{"compound": "clean, distorted cubic TaN(100) surface", "system": "Si atom (bonded to 3 H and N) of intact adsorbed trisilylamine, coverage 0.65 per nm²", "method": "r2SCAN+rVV10", "remark": "the thin slab distorts; the surface is metastable, as it has a lower form; at best metastable, as a reacted form is lower; a bond of the surface opens", "shortest Si–H bond [angstrom]": 1.48, "longest Si–H bond length [angstrom]": 1.51, "bonded Si–N distance [angstrom]": 1.77, "z − z(top heavy atom of the adsorbate-free surface) [angstrom]": 2.4}
{"compound": "hydroxyl-covered wurtzite-type ZnO(0001) bearing 5.6 bridge-bonded OH groups per square nanometer", "system": "Si atom (bonded to 3 H and Si) of intact adsorbed Si2H6, coverage 0.92 per nm²", "method": "r2SCAN+rVV10", "remark": "the slab has an unscreened polarization field; at best metastable, as a reacted form is lower; a bond of the surface opens", "shortest Si–H bond [angstrom]": 1.50, "longest Si–H bond length [angstrom]": 1.54, "silicon–silicon bond length [angstrom]": 2.46, "z − z(top heavy atom of the adsorbate-free surface) [angstrom]": 1.6}